First-principles data

Q: What does HSE06 give for Rb4K2Zr2Se2BrClF8 [P4mm]?
A: The calculated fundamental gap including spin–orbit effects is 4.58 eV.

Task: estimate the HSE06 result for ordered Hf4.5Zr2.5GeO16 [P-42m].
Answer: calculated fundamental gap including spin–orbit effects 5.96 eV, mass per unit volume 8.62 g/cc and energy relative to competing phases 29 meV per atom

Task: estimate the r2SCAN0 result for Li2Ca2NdYF12 [P3] (remark: 4f levels left out).
Answer: calculated fundamental gap including spin–orbit effects 11.69 eV

Task: estimate the HSE06 result for K12BiInSn4O18 [Cm].
Answer: calculated fundamental gap including spin–orbit effects 2.88 eV

Task: estimate the HSE06 result for ordered In0.875Ga0.125P [F-43m].
Answer: calculated fundamental gap including spin–orbit effects 1.37 eV

Q: What does HSE06 give for Y11Sb5O28 [Pm]?
A: The calculated fundamental gap including spin–orbit effects is 3.71 eV.